α-MoB2 (P6/mmm, hexagonal), (11-20) face, 6.0 Å film by PBEsol => electronic density of states near the Fermi level (within about 0.2 eV) 0.536 states/eV per atom
tetragonal NbPd2Al3 (P4/mmm, tetragonal), (101) face, 14.1 Å film by LDA => electronic density of states near the Fermi level (within about 0.2 eV) 0.414 states/eV per atom
rhombohedral MgLa2NbO6 (R-3, rhombohedral) by r²SCAN+rVV10 => electronic density of states near the Fermi level (within about 0.2 eV) 0.445 states/eV per atom
monoclinic Y5CS5 (C2/m, monoclinic), (100) face, 11.5 Å film by r²SCAN+rVV10 => electronic density of states near the Fermi level (within about 0.2 eV) 0.212 states/eV per atom
Mn3Fe, film with its surfaces parallel to the (0001) planes, about 12 Å thick ({0001} on the underlying hexagonal axes), with Ni for the outermost Fe by r2SCAN => electronic density of states near the Fermi level (within about 0.2 eV) 1.258 states/eV per atom
η-Ti3N2 (R-3m, rhombohedral), (11-20) face, 7.5 Å film by HSE06 => electronic density of states near the Fermi level (within about 0.2 eV) 0.411 states/eV per atom
orthorhombic Ba2Au2Sn (Immm, orthorhombic) by PBEsol => electronic density of states near the Fermi level (within about 0.2 eV) 0.337 states/eV per atom, Hill-averaged shear modulus G_H 19.52 GPa, Young's modulus (Voigt–Reuss–Hill average) 51.60 GPa, isotropic Poisson ratio (VRH) 0.322, longitudinal wave speed c_L in a polycrystal 2.875 km/s, transverse sound velocity v_t of the polycrystalline aggregate 1.473 km/s
Sc3CuAl2, (101) film, about 12 Å thick ({310} on the underlying cubic axes), with Ga for the outermost Al by HSEsol => electronic density of states near the Fermi level (within about 0.2 eV) 0.397 states/eV per atom
hexagonal Au2CuSn3 (P6_322, hexagonal), (11-20) face, 3.7 Å film by HSE06 => electronic density of states near the Fermi level (within about 0.2 eV) 0.353 states/eV per atom
tetragonal Ta5W4Cu (P4/mmm, tetragonal), (101) face, 12.6 Å film by WC => electronic density of states near the Fermi level (within about 0.2 eV) 0.860 states/eV per atom
YAgSi (Pnma), (010) surface, 8.3 Å film by v2-sregTM => electronic density of states near the Fermi level (within about 0.2 eV) 0.320 states/eV per atom
tetragonal YNiZnSi2 (I-4m2, tetragonal), (100) face, 3.9 Å film by r2SCAN => electronic density of states near the Fermi level (within about 0.2 eV) 0.335 states/eV per atom
trigonal BaSrPt (P3m1, trigonal), (11-20) face, 11.0 Å film by r²SCAN+D3(BJ) => electronic density of states near the Fermi level (within about 0.2 eV) 0.418 states/eV per atom
trigonal TaNbAgS4 (P3m1, trigonal), 2D form, 2 layers by rVV10 => electronic density of states near the Fermi level (within about 0.2 eV) 0.441 states/eV per atom
cubic TiMnRuSn (F-43m, cubic), (110) face, 6.5 Å film by r2SCAN (remark: doubtful) => electronic density of states near the Fermi level (within about 0.2 eV) 0.653 states/eV per atom, spin polarisation of the electronic states near the Fermi level -20.80 %, largest atomic spin magnetic moment 3.832 μB
monoclinic Mg2Zn3Al2 (C2/m, monoclinic) by OFR2 => electronic density of states near the Fermi level (within about 0.2 eV) 0.306 states/eV per atom
Ag5Sn, film with its surfaces parallel to the (010) planes, about 9 Å thick ({110} on the underlying cubic axes), with Au for the outermost Ag by HSE06 => electronic density of states near the Fermi level (within about 0.2 eV) 0.222 states/eV per atom
orthorhombic SrSn5 (Immm, orthorhombic) by TASK => electronic density of states near the Fermi level (within about 0.2 eV) 0.379 states/eV per atom
Ti2PBi (P63/mmc), (11-20) surface, 5.4 Å film by PBEsol => electronic density of states near the Fermi level (within about 0.2 eV) 0.546 states/eV per atom
tetragonal MgAu2Bi (P4/mmm, tetragonal), (110) face, 9.7 Å film by r²SCAN+D4 => electronic density of states near the Fermi level (within about 0.2 eV) 0.319 states/eV per atom
tetragonal Cr4Al (I4/m, tetragonal), (110) face, 18.1 Å film by rMGGAC => electronic density of states near the Fermi level (within about 0.2 eV) 0.582 states/eV per atom
hcp Au by BLYP => electronic density of states near the Fermi level (within about 0.2 eV) 0.295 states/eV per atom, Fermi velocity averaged over the Fermi surface 12.91 10⁵ m/s
orthorhombic SrCaInN (Cmcm, orthorhombic), (001) face, 14.8 Å film by r²SCAN+SOC => electronic density of states near the Fermi level (within about 0.2 eV) 0.332 states/eV per atom
LaRu2Si2N (I4/mmm) by r2SCAN => electronic density of states near the Fermi level (within about 0.2 eV) 0.236 states/eV per atom